{"compound": "NiSi2S5", "space_group": "I212121", "method": "r²SCAN+rVV10", "density [g/cm³]": 2.80, "energy above competing phases [meV/atom]": 60, "cohesive energy [eV/atom]": 4.38}
{"compound": "BaLa3As3S", "space_group": "P63/mmc", "method": "DFT-r2SCAN", "density [g/cm³]": 5.57, "energy above competing phases [meV/atom]": 286, "cohesive energy [eV/atom]": 4.87, "states at Fermi level [per eV per atom]": 0.25}
{"compound": "Cr2RuS5", "space_group": "C2/c", "method": "r²SCAN+rVV10", "density [g/cm³]": 4.72, "energy above competing phases [meV/atom]": 120, "cohesive energy [eV/atom]": 4.52, "states at Fermi level [per eV per atom]": 0.03}
{"compound": "Rb2C2", "space_group": "P-62m", "method": "DFT-r2SCAN", "density [g/cm³]": 2.95, "cohesive energy [eV/atom]": 3.99}
{"compound": "Ga4Ge3", "space_group": "C2/m", "method": "DFT-r2SCAN", "density [g/cm³]": 5.62, "energy above competing phases [meV/atom]": 34, "cohesive energy [eV/atom]": 3.25, "states at Fermi level [per eV per atom]": 0.18}
{"compound": "Ga2Ge", "space_group": "Pmna", "method": "DFT-r2SCAN", "density [g/cm³]": 5.72, "energy above competing phases [meV/atom]": 58, "cohesive energy [eV/atom]": 3.13, "states at Fermi level [per eV per atom]": 0.20}
{"compound": "MgNiO2", "space_group": "Fd-3m", "method": "r²SCAN+U", "density [g/cm³]": 5.18}
{"compound": "Tl3In2O5(OH)5", "space_group": "Pmn21", "method": "r²SCAN+rVV10", "density [g/cm³]": 7.86, "energy above competing phases [meV/atom]": 9, "cohesive energy [eV/atom]": 3.84}
{"compound": "L10 MnGa", "space_group": "P4/mmm", "method": "DFT-r2SCAN", "density [g/cm³]": 7.33, "energy above competing phases [meV/atom]": -54, "cohesive energy [eV/atom]": 3.27, "states at Fermi level [per eV per atom]": 0.33}
{"compound": "RhGa3P2", "space_group": "I-4m2", "method": "r²SCAN+rVV10", "density [g/cm³]": 5.65, "energy above competing phases [meV/atom]": 76, "cohesive energy [eV/atom]": 4.18, "states at Fermi level [per eV per atom]": 0.11}
{"compound": "Co2MnO5(OH)", "space_group": "Cm", "method": "r²SCAN+rVV10", "density [g/cm³]": 5.44, "energy above competing phases [meV/atom]": 22, "cohesive energy [eV/atom]": 4.76}
{"compound": "Rb5ZnGeBr3", "space_group": "P-4m2", "method": "DFT-r2SCAN", "density [g/cm³]": 3.21, "energy above competing phases [meV/atom]": 120, "cohesive energy [eV/atom]": 2.45}